Calculated properties

[r2SCAN] BaAuInGa2 in Imm2, #44: ħω_p = 5.23 eV, square root of the mean-square Fermi velocity = 8.02 ×10⁵ m/s, λ × ρ0 = 14.9 ×10⁻¹⁶ Ω m², minimum unscreened plasma frequency = 4.54 eV, maximum plasma energy ħω_p = 5.55 eV, product of bulk resistivity and mean free path (ρ0λ) along the optimal axis = 12.7 ×10⁻¹⁶ Ω m²
[r2SCAN] Sc2Ru3Al in P6_3/mmc, #194: ħω_p = 3.38 eV, square root of the mean-square Fermi velocity = 3.33 ×10⁵ m/s, λ × ρ0 = 15.1 ×10⁻¹⁶ Ω m², minimum unscreened plasma frequency = 3.22 eV, maximum plasma energy ħω_p = 3.46 eV, product of bulk resistivity and mean free path (ρ0λ) along the optimal axis = 14.1 ×10⁻¹⁶ Ω m²
[r2SCAN] Sc2MgGaN in P4/mmm, #123: ħω_p = 1.26 eV, square root of the mean-square Fermi velocity = 3.82 ×10⁵ m/s, λ × ρ0 = 148 ×10⁻¹⁶ Ω m²
[r2SCAN] Sr3Ca2Mg in Cmmm, #65: ħω_p = 2.47 eV, square root of the mean-square Fermi velocity = 2.92 ×10⁵ m/s, λ × ρ0 = 26.1 ×10⁻¹⁶ Ω m², minimum unscreened plasma frequency = 2.19 eV, maximum plasma energy ħω_p = 2.62 eV, product of bulk resistivity and mean free path (ρ0λ) along the optimal axis = 23.5 ×10⁻¹⁶ Ω m²
[r2SCAN] ScPd8Ag2 in C2/m, #12: ħω_p = 3.77 eV, square root of the mean-square Fermi velocity = 3.62 ×10⁵ m/s, λ × ρ0 = 15.5 ×10⁻¹⁶ Ω m², minimum unscreened plasma frequency = 3.26 eV, maximum plasma energy ħω_p = 4.04 eV, product of bulk resistivity and mean free path (ρ0λ) along the optimal axis = 13.0 ×10⁻¹⁶ Ω m²
[r2SCAN] PtCu4Au5 in P4/mmm, #123: ħω_p = 7.11 eV, square root of the mean-square Fermi velocity = 9.53 ×10⁵ m/s, λ × ρ0 = 9.73 ×10⁻¹⁶ Ω m², minimum unscreened plasma frequency = 7.09 eV, maximum plasma energy ħω_p = 7.12 eV, product of bulk resistivity and mean free path (ρ0λ) along the optimal axis = 8.94 ×10⁻¹⁶ Ω m²
[r2SCAN] Sr3Pt2Ge2 in Immm, #71: ħω_p = 2.71 eV, square root of the mean-square Fermi velocity = 3.21 ×10⁵ m/s, λ × ρ0 = 25.1 ×10⁻¹⁶ Ω m², minimum unscreened plasma frequency = 1.61 eV, maximum plasma energy ħω_p = 3.73 eV, product of bulk resistivity and mean free path (ρ0λ) along the optimal axis = 15.5 ×10⁻¹⁶ Ω m²
[r2SCAN] CaBiOsO6 in P-31c, #163: ħω_p = 1.34 eV, square root of the mean-square Fermi velocity = 1.56 ×10⁵ m/s, λ × ρ0 = 47.5 ×10⁻¹⁶ Ω m², minimum unscreened plasma frequency = 0.73 eV, maximum plasma energy ħω_p = 1.56 eV, product of bulk resistivity and mean free path (ρ0λ) along the optimal axis = 36.9 ×10⁻¹⁶ Ω m²
[r2SCAN] HfTaSi2As2 in P4mm, #99: ħω_p = 3.79 eV, square root of the mean-square Fermi velocity = 6.27 ×10⁵ m/s, λ × ρ0 = 23.1 ×10⁻¹⁶ Ω m², minimum unscreened plasma frequency = 2.05 eV, maximum plasma energy ħω_p = 4.41 eV, product of bulk resistivity and mean free path (ρ0λ) along the optimal axis = 17.4 ×10⁻¹⁶ Ω m²
[r2SCAN] AgInGa11 in C2/m, #12: ħω_p = 6.61 eV, square root of the mean-square Fermi velocity = 9.21 ×10⁵ m/s, λ × ρ0 = 11.1 ×10⁻¹⁶ Ω m², minimum unscreened plasma frequency = 6.09 eV, maximum plasma energy ħω_p = 7.20 eV, product of bulk resistivity and mean free path (ρ0λ) along the optimal axis = 9.58 ×10⁻¹⁶ Ω m²
[r2SCAN] Y5Pd4Pt in P4/mmm, #123: ħω_p = 6.01 eV, square root of the mean-square Fermi velocity = 7.26 ×10⁵ m/s, λ × ρ0 = 10.2 ×10⁻¹⁶ Ω m², minimum unscreened plasma frequency = 5.85 eV, maximum plasma energy ħω_p = 6.09 eV, product of bulk resistivity and mean free path (ρ0λ) along the optimal axis = 9.79 ×10⁻¹⁶ Ω m²
[r2SCAN] LaAg2Sn in Fm-3m, #225: ħω_p = 5.27 eV, square root of the mean-square Fermi velocity = 7.78 ×10⁵ m/s, λ × ρ0 = 14.2 ×10⁻¹⁶ Ω m²
[r2SCAN] SrPd2P in Pnma: ħω_p = 2.30 eV, square root of the mean-square Fermi velocity = 2.97 ×10⁵ m/s, λ × ρ0 = 29.9 ×10⁻¹⁶ Ω m², minimum unscreened plasma frequency = 1.26 eV, maximum plasma energy ħω_p = 2.95 eV, product of bulk resistivity and mean free path (ρ0λ) along the optimal axis = 20.0 ×10⁻¹⁶ Ω m²
[r2SCAN] Nb6WIn in Pm-3, #200: ħω_p = 3.20 eV, square root of the mean-square Fermi velocity = 3.36 ×10⁵ m/s, λ × ρ0 = 17.3 ×10⁻¹⁶ Ω m²
[r2SCAN] La2Co3CuGe4 in P-4m2, #115: ħω_p = 2.52 eV, square root of the mean-square Fermi velocity = 2.58 ×10⁵ m/s, λ × ρ0 = 21.8 ×10⁻¹⁶ Ω m², minimum unscreened plasma frequency = 1.57 eV, maximum plasma energy ħω_p = 2.88 eV, product of bulk resistivity and mean free path (ρ0λ) along the optimal axis = 17.5 ×10⁻¹⁶ Ω m²
[r2SCAN] LaAuGa in C2/m, #12: ħω_p = 3.50 eV, square root of the mean-square Fermi velocity = 4.52 ×10⁵ m/s, λ × ρ0 = 20.4 ×10⁻¹⁶ Ω m², minimum unscreened plasma frequency = 2.97 eV, maximum plasma energy ħω_p = 3.82 eV, product of bulk resistivity and mean free path (ρ0λ) along the optimal axis = 17.1 ×10⁻¹⁶ Ω m²
[r2SCAN] Sc3RhIn2AlGe2 in Amm2, #38: ħω_p = 2.66 eV, square root of the mean-square Fermi velocity = 3.90 ×10⁵ m/s, λ × ρ0 = 28.6 ×10⁻¹⁶ Ω m², minimum unscreened plasma frequency = 2.63 eV, maximum plasma energy ħω_p = 2.68 eV, product of bulk resistivity and mean free path (ρ0λ) along the optimal axis = 24.9 ×10⁻¹⁶ Ω m²
[r2SCAN] Mg2CuAl in P4mm, #99: ħω_p = 7.84 eV, square root of the mean-square Fermi velocity = 11.2 ×10⁵ m/s, λ × ρ0 = 9.29 ×10⁻¹⁶ Ω m², minimum unscreened plasma frequency = 7.69 eV, maximum plasma energy ħω_p = 8.14 eV, product of bulk resistivity and mean free path (ρ0λ) along the optimal axis = 8.96 ×10⁻¹⁶ Ω m²
[r2SCAN+rVV10] Ba2ZnGaN in P21/m: ħω_p = 1.92 eV, square root of the mean-square Fermi velocity = 2.94 ×10⁵ m/s, λ × ρ0 = 51.3 ×10⁻¹⁶ Ω m², minimum unscreened plasma frequency = 0.48 eV, maximum plasma energy ħω_p = 3.01 eV, product of bulk resistivity and mean free path (ρ0λ) along the optimal axis = 28.0 ×10⁻¹⁶ Ω m²
[r2SCAN+rVV10] La6BiP2Te3 in C2/m, #12: ħω_p = 2.35 eV, square root of the mean-square Fermi velocity = 4.25 ×10⁵ m/s, λ × ρ0 = 40.4 ×10⁻¹⁶ Ω m², minimum unscreened plasma frequency = 1.98 eV, maximum plasma energy ħω_p = 2.78 eV, product of bulk resistivity and mean free path (ρ0λ) along the optimal axis = 28.3 ×10⁻¹⁶ Ω m²
[r2SCAN] RbCaFe4As4 in P4/mmm: ħω_p = 1.00 eV, square root of the mean-square Fermi velocity = 1.13 ×10⁵ m/s, λ × ρ0 = 62.6 ×10⁻¹⁶ Ω m², minimum unscreened plasma frequency = 0.21 eV, maximum plasma energy ħω_p = 1.22 eV, product of bulk resistivity and mean free path (ρ0λ) along the optimal axis = 42.9 ×10⁻¹⁶ Ω m²
[r2SCAN] Ca2AgIn3 in Pmm2, #25: ħω_p = 4.93 eV, square root of the mean-square Fermi velocity = 8.21 ×10⁵ m/s, λ × ρ0 = 18.0 ×10⁻¹⁶ Ω m², minimum unscreened plasma frequency = 3.12 eV, maximum plasma energy ħω_p = 7.10 eV, product of bulk resistivity and mean free path (ρ0λ) along the optimal axis = 9.91 ×10⁻¹⁶ Ω m²
[r2SCAN] Ca2Ni12Cu5 in R-3m, #166: ħω_p = 3.17 eV, square root of the mean-square Fermi velocity = 2.02 ×10⁵ m/s, λ × ρ0 = 15.5 ×10⁻¹⁶ Ω m², minimum unscreened plasma frequency = 2.90 eV, maximum plasma energy ħω_p = 3.30 eV, product of bulk resistivity and mean free path (ρ0λ) along the optimal axis = 15.0 ×10⁻¹⁶ Ω m²
[r2SCAN] Sc2Ru3Ga in R-3m, #166: ħω_p = 4.08 eV, square root of the mean-square Fermi velocity = 4.10 ×10⁵ m/s, λ × ρ0 = 13.0 ×10⁻¹⁶ Ω m², minimum unscreened plasma frequency = 3.83 eV, maximum plasma energy ħω_p = 4.53 eV, product of bulk resistivity and mean free path (ρ0λ) along the optimal axis = 12.4 ×10⁻¹⁶ Ω m²